Computed values

Crystal & System & Functional & Remark & Result \\
\hline
α-cristobalite SiO2(101) with 4.9 single silanols per nm² & reaction O-AlCl(OH)* + H2O → O-Al(OH)2* + HCl (co-reactant's ligand exchange; following O-H* + AlCl3 → O-AlCl2* + HCl and then O-AlCl2* + H2O → O-AlCl(OH)* + HCl; the grafted Al is bonded to one O and one OH of the surface), 1.63 nm² cell & transition-state theory on HSE06-D3(BJ)//r²SCAN+rVV10 & r2SCAN+rVV10 missed its lab check on barriers; a higher saddle may lie on the way; the products lie above the transition state & log10 of the rate constant of crossing the barrier in s⁻¹ (from the adsorbed state, 400 °C) 5.1 \\
Ge(100)-(2×1) fully covered by OH–Ge–Ge–H dimers, all oriented the same way within the row & etch step (*Ge)2(*GeH)Ge(OH) + HBr(g) → (*Ge)2(*GeH)GeBr + H2O(g) (HBr replacing OH), Ge centre, initial d(Ge–O) = 1.80 Å, d(Ge–Ge) = 2.44, 2.45, 2.52 Å, breaking the bond initially 1.80 Å long, 1.28 nm² cell & transition-state theory on r²SCAN+rVV10 & this method missed its lab check on barriers; a higher saddle may lie on the way; a proton is already shared or passed in the adsorbed state; the saddle covers only a later part of the step & log10 of the rate constant of crossing the barrier in s⁻¹ (from the adsorbed state, 25 °C) 9.2; log10 of the rate constant of crossing the barrier in s⁻¹ (from the adsorbed state, 250 °C) 10.8; log10 of the rate constant of crossing the barrier in s⁻¹ (from the adsorbed state, 600 °C) 11.7 \\
otherwise H-covered Si(001)-2×1 & reaction P(SiH3)3(g) → P(SiH3)2* + SiH3* (dissociative adsorption) at neighbouring atoms of two dimers in one row (bare Si and bare Si), 2.36 nm² cell & transition-state theory on r²SCAN+rVV10 & this method missed its lab check on barriers; a lower path may exist & log10 of the rate constant of crossing the barrier in s⁻¹ (from the adsorbed state, 400 °C) 12.1; log10 of the rate constant of crossing the barrier in s⁻¹ (from the adsorbed state, 600 °C) 12.2; log10 of the rate constant of crossing the barrier in s⁻¹ (from the adsorbed state, 800 °C) 12.3; log10 of the rate constant of crossing the barrier in s⁻¹ (from the adsorbed state, 1000 °C) 12.3 \\
H-covered Si(001)-2×1 with rebonded SB steps & reaction H* + H* → H2(g) (recombinative desorption) at the two atoms of the upper terrace's last dimer (Si-H and Ge-H), 4.73 nm² cell & transition-state theory on HSE06-D3(BJ)//r²SCAN+rVV10 with a ωB97M-V cluster correction & r2SCAN+rVV10 missed its lab check on barriers & log10 of the rate constant of crossing the barrier in s⁻¹ (400 °C) -4.3; log10 of the rate constant of crossing the barrier in s⁻¹ (600 °C) -0.2; log10 of the rate constant of crossing the barrier in s⁻¹ (800 °C) 2.4; log10 of the rate constant of crossing the barrier in s⁻¹ (1000 °C) 4.2 \\
a-Si$_3$N$_4$ with 4.3 NH$_2$/nm² and 4.3 NH/nm² & etch step (*N)SiF3 + HCl(g) → *NH + SiClF3(g) (HCl breaking the last Si-N back bond; once the site has reacted with 2 HF), Si site with initial Si-F bond lengths of 1.57, 1.58 and 1.59 Å and Si-N of 1.68 Å, cleavage of the 1.68 Å bond, 1.16 nm² surface cell & transition-state theory on RPBE//r²SCAN+rVV10 & r2SCAN+rVV10 missed its lab check on barriers; a higher saddle may lie on the way; a proton is already shared or passed in the adsorbed state; its edge-sharing tetrahedra may be unusually reactive; one patch of a glass that a learned potential made; one site of one small amorphous model; the reference surface relaxed to a lower form; the surface is metastable, as it has a lower form & log10 of the rate constant of crossing the barrier in s⁻¹ (from the adsorbed state, 25 °C) -39.3; log10 of the rate constant of crossing the barrier in s⁻¹ (from the adsorbed state, 250 °C) -17.0; log10 of the rate constant of crossing the barrier in s⁻¹ (from the adsorbed state, 600 °C) -4.9 \\
hydroxylated HfO$_2$(001) of the monoclinic phase, with 7.6 bridging OH groups per nm² & reaction O-H* + O-Zr(NMe2)3* → (O)2Zr(NMe2)2* + HNMe2 (later ligand exchange; following O-H* + Zr(NMe2)4 → O-Zr(NMe2)3* + HNMe2; the grafted Zr is bonded to two O and one OH of the surface), simulation cell of area 1.06 nm² & transition-state theory on r²SCAN+rVV10 & this method missed its lab check on barriers & log10 of the rate constant of crossing the barrier in s⁻¹ (100 °C) 7.0; log10 of the rate constant of crossing the barrier in s⁻¹ (200 °C) 8.1; log10 of the rate constant of crossing the barrier in s⁻¹ (300 °C) 8.8; log10 of the rate constant of crossing the barrier in s⁻¹ (400 °C) 9.3 \\
hydroxylated α-Al2O3(0001), with 15.3 bridging OH per nm² & reaction O-H* + Zr(OMe)4 → O-Zr(OMe)3* + MeOH (first ligand exchange), 1.37 nm² cell & transition-state theory on HSE06-D3(BJ)//r²SCAN+rVV10 & r2SCAN+rVV10 missed its lab check on barriers; the products lie above the transition state & log10 of the rate constant of crossing the barrier in s⁻¹ (from the adsorbed state, 100 °C) 9.7; log10 of the rate constant of crossing the barrier in s⁻¹ (from the adsorbed state, 200 °C) 10.4; log10 of the rate constant of crossing the barrier in s⁻¹ (from the adsorbed state, 300 °C) 10.9; log10 of the rate constant of crossing the barrier in s⁻¹ (from the adsorbed state, 400 °C) 11.2 \\
bare r-SnO$_2$(110) (r = rutile) & ligand transfer O* + Hacnac → O-H* + acnac* (acnac = 4-iminopent-2-en-2-olate), which hands acnac to a top Sn atom (originally bonded to 5 O), cell area 1.29 nm² & transition-state theory on rev-vdW-DF2//r²SCAN+rVV10 & not checked against measurements; sensitive to the slab's thickness & log10 of the rate constant of crossing the barrier in s⁻¹ (from the adsorbed state, 150 °C) 11.2; log10 of the rate constant of crossing the barrier in s⁻¹ (from the adsorbed state, 250 °C) 11.5; log10 of the rate constant of crossing the barrier in s⁻¹ (from the adsorbed state, 350 °C) 11.7 \\
Ir(111) with 8.8 F per nm² on its terrace & etch step *IrF5 + *F → IrF6(g) (the Ir is an adatom, and takes F from the terrace), 1.02 nm² cell & transition-state theory on rev-vdW-DF2//r²SCAN+rVV10 & not checked against measurements; a lower path may exist; a structure isn't fully relaxed; its electronic state is in doubt; the path was followed in a higher electronic state; the products lie above the transition state & log10 of the rate constant of crossing the barrier in s⁻¹ (25 °C) -11.5; log10 of the rate constant of crossing the barrier in s⁻¹ (250 °C) -0.9; log10 of the rate constant of crossing the barrier in s⁻¹ (600 °C) 4.7 \\